Simulation summary

Task: estimate the r²SCAN result for an O atom (bonded to 1 Ga and 3 Zn; to 1 Ga and 2 Zn without the defect; 2.50 Å from the defect) at an O vacancy holding two H (charge +2; as one H on metal and a hydroxyl; the missing O was bonded to 1 Ga and 3 Zn; nearest metals Ga at 1.7 Å, Zn at 2.1 Å, Zn at 2.1 Å, Zn at 2.3 Å and Zn at 3.4 Å) in amorphous GaZnO_x (Ga/Zn = 1/5) (remark: not checked against measurements; a learned potential made the glass; without the cell's charged background, about 0.2 eV higher per unit of positive charge; with the core hole its sign may differ).
Answer: O 1s binding energy shift without final-state effects, relative to the O average in the defect-free film 0.60 eV and defect-induced initial-state shift in the O 1s binding energy of the same atom 0.97 eV

Q: What does r²SCAN give for an O atom (neighbours Zn at 1.89 Å (which has 4 O), Zn at 1.92 Å (4 O), Zn at 2.00 Å (4 O), Zn at 2.13 Å (3 O); 3.31 Å from the defect) at an O vacancy (charge 0; the missing O was bonded to 1 Ga and 2 Zn; nearest metals Zn at 1.6 Å, Zn at 1.6 Å, Ga at 1.6 Å, Zn at 3.3 Å and Zn at 3.4 Å) in amorphous GaZnO_x (Ga/Zn = 1/2) (remark: not checked against measurements; a learned potential made the glass; with the core hole its sign may differ)?
A: The O 1s binding energy shift without final-state effects, relative to the O average in the defect-free film is 0.05 eV and the defect-induced initial-state shift in the O 1s binding energy of the same atom is 0.73 eV.

Q: What does r²SCAN give for an O atom (bonded to 1 In and 2 Ga; 3.11 Å from the defect) at an O vacancy holding two H (charge 0; as two H on metals; the missing O was bonded to 3 Ga; nearest metals Ga at 1.6 Å, Ga at 2.1 Å, Ga at 2.4 Å, In at 3.3 Å and Ga at 3.4 Å) in amorphous InGaO_x (In/Ga = 1/1) (remark: not checked against measurements; a learned potential made the glass; includes a lasting rearrangement of the glass; with the core hole its sign may differ)?
A: The O 1s binding energy shift without final-state effects, relative to the O average in the defect-free film is 0.15 eV and the defect-induced initial-state shift in the O 1s binding energy of the same atom is 0.04 eV.

Task: estimate the r²SCAN result for an O atom (bonded to 4 Zn; 3.49 Å from the defect) at an O vacancy (charge 0; the missing O was bonded to 1 In and 3 Zn; nearest metals Zn at 1.7 Å, In at 2.4 Å, Zn at 2.4 Å, Zn at 2.7 Å and Zn at 3.0 Å) in amorphous InZnO_x (In/Zn = 1/2) (remark: not checked against measurements; a learned potential made the glass; with the core hole its sign may differ).
Answer: O 1s binding energy shift without final-state effects, relative to the O average in the defect-free film 0.30 eV and defect-induced initial-state shift in the O 1s binding energy of the same atom 0.21 eV

Task: estimate the r²SCAN result for an O atom (bonded to 2 Ga and 2 Zn; to 1 Ga and 2 Zn without the defect; 3.30 Å from the defect) at interstitial H (charge +1; as a hydroxyl; nearest metals Ga at 2.3 Å, In at 2.5 Å, In at 2.5 Å, Ga at 2.6 Å and Ga at 2.8 Å) in In-Ga-Zn oxide (amorphous, 1:4:1 metal atomic ratio) (remark: not checked against measurements; a learned potential made the glass; without the cell's charged background, about 0.2 eV higher per unit of positive charge; with the core hole its sign may differ).
Answer: O 1s binding energy shift without final-state effects, relative to the O average in the defect-free film 0.10 eV and defect-induced initial-state shift in the O 1s binding energy of the same atom 0.47 eV

Q: What does r²SCAN give for an O atom (bonded to 4 Zn; 3.26 Å from the defect) at an O vacancy holding one H (charge +1; as H on metal; the missing O was bonded to 4 Zn; nearest metals Zn at 1.9 Å, Zn at 2.0 Å, Zn at 2.1 Å, Zn at 3.1 Å and Zn at 3.1 Å) in amorphous InZnO_x (In/Zn = 1/5) (remark: not checked against measurements; a learned potential made the glass; without the cell's charged background, about 0.2 eV higher per unit of positive charge; with the core hole its sign may differ)?
A: The O 1s binding energy shift without final-state effects, relative to the O average in the defect-free film is 0.07 eV and the defect-induced initial-state shift in the O 1s binding energy of the same atom is -0.27 eV.

Task: estimate the r²SCAN result for an O atom (bonded to 2 Ga and 1 Zn; 3.06 Å from the defect) at interstitial H (charge -1; as H on metal; nearest metals Zn at 1.7 Å, Zn at 1.9 Å, Zn at 2.0 Å, Zn at 3.1 Å and Zn at 3.4 Å) in In-Ga-Zn oxide (amorphous, 1:3:6 metal atomic ratio) (remark: not checked against measurements; a learned potential made the glass; usually not the lowest form at this charge; includes a lasting rearrangement of the glass; without the cell's charged background, about 0.2 eV higher per unit of positive charge; with the core hole its sign may differ).
Answer: O 1s binding energy shift without final-state effects, relative to the O average in the defect-free film -0.10 eV and defect-induced initial-state shift in the O 1s binding energy of the same atom -0.09 eV

Q: What does r²SCAN give for an O atom (bonded to 3 Ga; 2.59 Å from the defect) at an O vacancy holding two H (charge +2; as one H on metal and a hydroxyl; the missing O was bonded to 1 In and 2 Ga; nearest metals Ga at 1.8 Å, Ga at 1.9 Å, In at 2.3 Å, Ga at 3.1 Å and Ga at 3.3 Å) in amorphous InGaO_x (In/Ga = 1/5) (remark: not checked against measurements; a learned potential made the glass; without the cell's charged background, about 0.2 eV higher per unit of positive charge; with the core hole its sign may differ)?
A: The O 1s binding energy shift without final-state effects, relative to the O average in the defect-free film is 0.39 eV and the defect-induced initial-state shift in the O 1s binding energy of the same atom is 0.14 eV.

Task: estimate the r²SCAN result for an O atom (bonded to 2 In and 1 Ga; 3.23 Å from the defect) at interstitial H (charge -1; as H on metal; nearest metals In at 1.8 Å, Ga at 1.9 Å, Zn at 2.5 Å, Zn at 3.2 Å and In at 3.3 Å) in In-Ga-Zn oxide (amorphous, 2:1:3 metal atomic ratio) (remark: not checked against measurements; a learned potential made the glass; usually not the lowest form at this charge; includes a lasting rearrangement of the glass; without the cell's charged background, about 0.2 eV higher per unit of positive charge; with the core hole its sign may differ).
Answer: O 1s binding energy shift without final-state effects, relative to the O average in the defect-free film -0.42 eV and defect-induced initial-state shift in the O 1s binding energy of the same atom -0.03 eV

Task: estimate the r²SCAN result for an O atom (bonded to 1 Ga and 2 Zn; 3.94 Å from the defect) at an O vacancy (charge +2; the missing O was bonded to 1 In, 1 Ga and 1 Zn; nearest metals Zn at 2.5 Å, In at 2.8 Å, Ga at 2.9 Å, Ga at 3.2 Å and Zn at 3.3 Å) in In-Ga-Zn oxide (amorphous, 1:2:1 metal atomic ratio) (remark: not checked against measurements; a learned potential made the glass; without the cell's charged background, about 0.2 eV higher per unit of positive charge; with the core hole its sign may differ).
Answer: O 1s binding energy shift without final-state effects, relative to the O average in the defect-free film -0.57 eV and defect-induced initial-state shift in the O 1s binding energy of the same atom -0.01 eV

Task: estimate the r²SCAN result for an O atom (bonded to 3 Ga; 3.69 Å from the defect) at an O vacancy holding one H (charge +1; as H on metal; the missing O was bonded to 3 Ga; nearest metals Ga at 1.9 Å, Ga at 2.2 Å, Ga at 2.2 Å, Ga at 3.2 Å and Ga at 3.4 Å) in glassy Ga2O3 (remark: not checked against measurements; a learned potential made the glass; without the cell's charged background, about 0.2 eV higher per unit of positive charge; with the core hole its sign may differ).
Answer: O 1s binding energy shift without final-state effects, relative to the O average in the defect-free film 0.15 eV and defect-induced initial-state shift in the O 1s binding energy of the same atom 0.11 eV

Task: estimate the r²SCAN result for an O atom (bonded to 3 Ga; 2.79 Å from the defect) at an O vacancy (charge 0; the missing O was bonded to 3 Ga; nearest metals Ga at 1.6 Å, Ga at 1.7 Å, Ga at 2.3 Å, Ga at 2.9 Å and Ga at 3.1 Å) in amorphous In-Ga oxide (In:Ga = 1:2) (remark: not checked against measurements; a learned potential made the glass; with the core hole its sign may differ).
Answer: O 1s binding energy shift without final-state effects, relative to the O average in the defect-free film 0.27 eV and defect-induced initial-state shift in the O 1s binding energy of the same atom -0.05 eV

Q: What does r²SCAN give for an O atom (neighbours Ga at 1.89 Å (which has 4 O), Ga at 1.93 Å (4 O), Ga at 1.94 Å (4 O); 2.22 Å from the defect) at an O vacancy (charge +2; the missing O was bonded to 3 Ga; nearest metals Ga at 2.2 Å, Ga at 2.3 Å, Ga at 2.4 Å, Ga at 2.9 Å and Ga at 3.3 Å) in amorphous GaZnO_x (Ga/Zn = 5/1) (remark: not checked against measurements; a learned potential made the glass; without the cell's charged background, about 0.2 eV higher per unit of positive charge; with the core hole its sign may differ)?
A: The O 1s binding energy shift without final-state effects, relative to the O average in the defect-free film is 1.11 eV and the defect-induced initial-state shift in the O 1s binding energy of the same atom is 1.27 eV.

Task: estimate the r²SCAN result for an O atom (bonded to 2 Ga and 1 Zn; 2.78 Å from the defect) at an O vacancy holding two H (charge +2; as one H on metal and a hydroxyl; the missing O was bonded to 2 Ga and 1 Zn; nearest metals Zn at 1.7 Å, Ga at 1.8 Å, Ga at 3.1 Å, Ga at 3.3 Å and Ga at 3.3 Å) in amorphous Ga-Zn oxide (Ga:Zn = 2:1) (remark: not checked against measurements; a learned potential made the glass; includes a lasting rearrangement of the glass; without the cell's charged background, about 0.2 eV higher per unit of positive charge; with the core hole its sign may differ).
Answer: O 1s binding energy shift without final-state effects, relative to the O average in the defect-free film -0.04 eV and defect-induced initial-state shift in the O 1s binding energy of the same atom 0.17 eV

Task: estimate the r²SCAN result for an O atom (bonded to 1 In and 2 Ga; 3.25 Å from the defect) at an O vacancy with one H 2.3 Å away (charge -1; as H on metal; the missing O was bonded to 2 In and 2 Zn; the metals nearest to the vacant site are Zn at 1.6 Å, In at 1.8 Å, Zn at 1.9 Å, In at 2.3 Å and Ga at 3.4 Å) in amorphous InGaZnO4 (cooled at 270 K/ps) (remark: not checked against measurements; a learned potential made the glass; it may ionize in a larger cell; metals trap two of the electrons, and in HSE06 such forms are almost never as stable as charge +1; without the cell's charged background, about 0.2 eV higher per unit of positive charge; with the core hole its sign may differ).
Answer: O 1s binding energy shift without final-state effects, relative to the O average in the defect-free film -0.37 eV and defect-induced initial-state shift in the O 1s binding energy of the same atom -0.13 eV

Q: What does r²SCAN give for an O atom (neighbours In at 2.06 Å (which has 4 O), In at 2.10 Å (5 O), In at 2.21 Å (6 O); 2.65 Å from the defect) at an O vacancy (charge +2; the missing O was bonded to 3 In; nearest metals In at 2.1 Å, In at 2.2 Å, In at 2.5 Å, In at 3.4 Å and In at 3.8 Å) in glassy In2O3 (remark: not checked against measurements; a learned potential made the glass; without the cell's charged background, about 0.2 eV higher per unit of positive charge; with the core hole its sign may differ)?
A: The O 1s binding energy shift without final-state effects, relative to the O average in the defect-free film is 0.39 eV and the defect-induced initial-state shift in the O 1s binding energy of the same atom is 0.90 eV.

Task: estimate the r²SCAN result for an O atom (bonded to 1 In, 1 Ga and 1 Zn; 3.70 Å from the defect) at interstitial H (charge -1; as a hydroxyl; nearest metals Ga at 2.3 Å, Zn at 2.5 Å, Zn at 2.8 Å, Ga at 2.9 Å and In at 2.9 Å) in In-Ga-Zn oxide (amorphous, 2:3:1 metal atomic ratio) (remark: not checked against measurements; a learned potential made the glass; it may ionize in a larger cell; metals trap two of the electrons, and in HSE06 such forms are almost never as stable as charge +1; without the cell's charged background, about 0.2 eV higher per unit of positive charge; with the core hole its sign may differ).
Answer: O 1s binding energy shift without final-state effects, relative to the O average in the defect-free film -0.61 eV and defect-induced initial-state shift in the O 1s binding energy of the same atom -0.35 eV

Task: estimate the r²SCAN result for an O atom (bonded to 3 In and 1 Ga; 2.74 Å from the defect) at an O vacancy with one H 4.1 Å away (charge -1; as H on metal; the missing O was bonded to 1 In and 2 Ga; the metals nearest to the vacant site are In at 1.6 Å, In at 1.6 Å, In at 2.9 Å, In at 3.2 Å and Ga at 3.5 Å) in amorphous In-Ga oxide (In:Ga = 2:1) (remark: not checked against measurements; a learned potential made the glass; metals trap two of the electrons, and in HSE06 such forms are almost never as stable as charge +1; without the cell's charged background, about 0.2 eV higher per unit of positive charge; with the core hole its sign may differ).
Answer: O 1s binding energy shift without final-state effects, relative to the O average in the defect-free film 0.35 eV and defect-induced initial-state shift in the O 1s binding energy of the same atom -0.04 eV

Q: What does r²SCAN give for an O atom (bonded to 2 In, 1 Ga and 1 Zn; 3.30 Å from the defect) at an O vacancy with one H 3.3 Å away (charge -1; as H on metal; the missing O was bonded to 3 In and 1 Zn; the metals nearest to the vacant site are In at 1.7 Å, In at 2.1 Å, In at 2.5 Å, In at 2.7 Å and Zn at 3.7 Å) in amorphous In-Ga-Zn oxide (In:Ga:Zn = 3:1:2) (remark: not checked against measurements; a learned potential made the glass; it may ionize in a larger cell; metals trap two of the electrons, and in HSE06 such forms are almost never as stable as charge +1; without the cell's charged background, about 0.2 eV higher per unit of positive charge; with the core hole its sign may differ)?
A: The O 1s binding energy shift without final-state effects, relative to the O average in the defect-free film is -0.22 eV and the defect-induced initial-state shift in the O 1s binding energy of the same atom is 0.01 eV.

Q: What does r²SCAN give for an O atom (neighbours Ga at 1.78 Å (which has 3 O), Zn at 2.01 Å (5 O), In at 2.12 Å (5 O); 2.69 Å from the defect) at an O vacancy holding one H (charge +1; as H on metal; the missing O was bonded to 2 Ga and 1 Zn; nearest metals Ga at 1.8 Å, Ga at 1.9 Å, Zn at 2.2 Å, Ga at 2.9 Å and Zn at 3.4 Å) in In-Ga-Zn oxide (amorphous, 1:3:2 metal atomic ratio) (remark: not checked against measurements; a learned potential made the glass; without the cell's charged background, about 0.2 eV higher per unit of positive charge; with the core hole its sign may differ)?
A: The O 1s binding energy shift without final-state effects, relative to the O average in the defect-free film is 0.14 eV and the defect-induced initial-state shift in the O 1s binding energy of the same atom is -0.59 eV.

Q: What does r²SCAN give for an O atom (bonded to 2 In and 2 Zn; 3.50 Å from the defect) at interstitial H (charge -1; as a hydroxyl; nearest metals Zn at 2.5 Å, Zn at 2.6 Å, Ga at 2.6 Å, Zn at 2.7 Å and Zn at 3.0 Å) in In-Ga-Zn oxide (amorphous, 5:1:6 metal atomic ratio) (remark: not checked against measurements; a learned potential made the glass; it may ionize in a larger cell; metals trap two of the electrons, and in HSE06 such forms are almost never as stable as charge +1; includes a lasting rearrangement of the glass; without the cell's charged background, about 0.2 eV higher per unit of positive charge; with the core hole its sign may differ)?
A: The O 1s binding energy shift without final-state effects, relative to the O average in the defect-free film is -0.08 eV and the defect-induced initial-state shift in the O 1s binding energy of the same atom is 0.08 eV.

Task: estimate the r²SCAN result for an O atom (bonded to 4 In; 3.54 Å from the defect) at an O vacancy (charge +2; the missing O was bonded to 4 In; nearest metals In at 2.4 Å, In at 2.4 Å, In at 2.6 Å, In at 2.7 Å and In at 3.6 Å) in amorphous InZnO_x (In/Zn = 5/1) (remark: not checked against measurements; a learned potential made the glass; without the cell's charged background, about 0.2 eV higher per unit of positive charge; with the core hole its sign may differ).
Answer: O 1s binding energy shift without final-state effects, relative to the O average in the defect-free film 0.15 eV and defect-induced initial-state shift in the O 1s binding energy of the same atom 0.06 eV

Q: What does r²SCAN give for an O atom (bonded to 3 In and 1 Ga; to 4 In without the defect; 2.54 Å from the defect) at interstitial H (charge -1; as H on metal; nearest metals In at 1.8 Å, In at 1.9 Å, Ga at 2.8 Å, In at 3.1 Å and In at 3.4 Å) in amorphous In-Ga oxide (In:Ga = 3:1) (remark: not checked against measurements; a learned potential made the glass; usually not the lowest form at this charge; without the cell's charged background, about 0.2 eV higher per unit of positive charge; with the core hole its sign may differ)?
A: The O 1s binding energy shift without final-state effects, relative to the O average in the defect-free film is -0.17 eV and the defect-induced initial-state shift in the O 1s binding energy of the same atom is -0.55 eV.

Task: estimate the r²SCAN result for an O atom (bonded to 4 In; 2.82 Å from the defect) at an O vacancy (charge +2; the missing O was bonded to 1 In and 3 Zn; nearest metals Zn at 2.2 Å, In at 2.2 Å, Zn at 2.3 Å, Zn at 2.3 Å and In at 2.8 Å) in In-Ga-Zn oxide (amorphous, 5:1:3 metal atomic ratio) (remark: not checked against measurements; a learned potential made the glass; without the cell's charged background, about 0.2 eV higher per unit of positive charge; with the core hole its sign may differ).
Answer: O 1s binding energy shift without final-state effects, relative to the O average in the defect-free film 0.22 eV and defect-induced initial-state shift in the O 1s binding energy of the same atom 0.20 eV